Computed values

r2SCAN+rVV10 gives Pm-3m LaMg(100) on P42/mnm TiO2(100) a minimum distance across the interface d_min of 2.22 Å and an interface dipole of -2.93 eV.
r2SCAN+rVV10 predicts that β-KBiS2 (10-14) on hexagonal molybdenum ditelluride (0001) has a separation work of 0.330 J m⁻², a minimum distance across the interface d_min of 3.61 Å and an interface dipole of -0.316 eV.
r2SCAN+rVV10 gives bcc molybdenum (100) on cubic lead sulfide (100) (remark: this method failed a lab check: work of separation) a separation work of 2.64 J m⁻².
r2SCAN+rVV10 predicts that orthorhombic Ag3Sn (100) on cubic barium fluoride (111) (remark: this method failed a lab check: work of separation) has a separation work of 0.398 J m⁻².